{"compound": "Ba5Au6", "space_group": "Cmmm", "system": "(010) surface plane", "method": "r2SCAN meta-GGA", "γ_surf [J/m2]": 0.35}
{"compound": "La3As5O12", "space_group": "R3", "system": "(11-20) surface, another cut", "method": "r2SCAN meta-GGA", "remark": "perhaps lowered by a distortion", "γ_surf [J/m2]": 0.71}
{"compound": "Ba4P2S", "space_group": "I-42d", "system": "(112) surface plane", "method": "r2SCAN+rVV10", "γ_surf [J/m2]": 0.68}
{"compound": "PbSn2O6", "space_group": "P42/mnm", "system": "(111) surface", "method": "r2SCAN meta-GGA", "remark": "may be polar", "γ_surf [J/m2]": 1.42}
{"compound": "NbNi8", "space_group": "I4/mmm", "system": "(301) surface plane", "method": "r2SCAN meta-GGA", "γ_surf [J/m2]": 2.26}
{"compound": "PbAu2O4", "space_group": "I41/a", "system": "(211) surface plane", "method": "r2SCAN meta-GGA", "remark": "may be polar", "γ_surf [J/m2]": 1.02}
{"compound": "CaCdO2", "space_group": "I41/amd", "system": "(001) surface plane", "method": "r2SCAN meta-GGA", "γ_surf [J/m2]": 0.79}
{"compound": "Na3CuMgMo3O12", "space_group": "Ia-3", "system": "(100) surface plane", "method": "r2SCAN meta-GGA", "γ_surf [J/m2]": 0.47}
{"compound": "YPd5Hg2", "space_group": "I4/mmm", "system": "(001) surface plane", "method": "DFT-LDA", "γ_surf [J/m2]": 1.47}
{"compound": "BaPbO2", "space_group": "C2/c", "system": "(22-1) surface plane", "method": "r2SCAN meta-GGA", "γ_surf [J/m2]": 0.35}
{"compound": "Zr13Hg6N8", "space_group": "R-3m", "system": "(0001) surface plane", "method": "r2SCAN meta-GGA", "γ_surf [J/m2]": 0.84}
{"compound": "Sb(N3)3 (antimony(III) azide)", "space_group": "P-1", "system": "(111) surface plane", "method": "r2SCAN+rVV10", "γ_surf [J/m2]": 0.20}
{"compound": "Na4TiTeSe3", "space_group": "P21", "system": "(10-1) surface plane", "method": "r2SCAN+rVV10", "γ_surf [J/m2]": 0.30}
{"compound": "LiCuZnTe2", "space_group": "P3m1", "system": "(10-11) surface plane", "method": "r2SCAN meta-GGA", "remark": "may be polar", "γ_surf [J/m2]": 0.22}
{"compound": "Tl2CdGeTe4", "space_group": "I-42m", "system": "(321) surface", "method": "r2SCAN+rVV10", "γ_surf [J/m2]": 0.38}
{"compound": "La7AcZr6N14", "space_group": "R-3", "system": "(10-11) surface plane", "method": "r2SCAN meta-GGA", "γ_surf [J/m2]": 1.07}
{"compound": "FeAl (iron monoaluminide)", "space_group": "P4/mmm", "system": "(100) surface plane", "method": "r2SCAN meta-GGA", "γ_surf [J/m2]": 2.28}
{"compound": "PtSnGe2As4", "space_group": "I-42m", "system": "(110) surface plane", "method": "r2SCAN+rVV10", "γ_surf [J/m2]": 0.50}
{"compound": "Cu3NbO4", "space_group": "I-42m", "system": "(110) surface plane", "method": "r2SCAN meta-GGA", "γ_surf [J/m2]": 0.23}
{"compound": "ZrAl2 (zirconium dialuminide)", "space_group": "Fd-3m", "system": "(111) surface plane", "method": "r2SCAN meta-GGA", "γ_surf [J/m2]": 1.61}
{"compound": "ZrSb2", "space_group": "P4/nmm", "system": "(101) surface", "method": "r2SCAN meta-GGA", "γ_surf [J/m2]": 0.73}
{"compound": "TiTaAl2", "space_group": "Pmmn", "system": "(100) surface plane", "method": "r2SCAN meta-GGA", "γ_surf [J/m2]": 1.87}
{"compound": "LiRh4InGa4", "space_group": "P4/m", "system": "(310) surface plane", "method": "r2SCAN+rVV10", "γ_surf [J/m2]": 1.45}
{"compound": "KLa3In2Te3", "space_group": "P3m1", "system": "(0001) surface plane", "method": "r2SCAN+rVV10", "γ_surf [J/m2]": 0.48}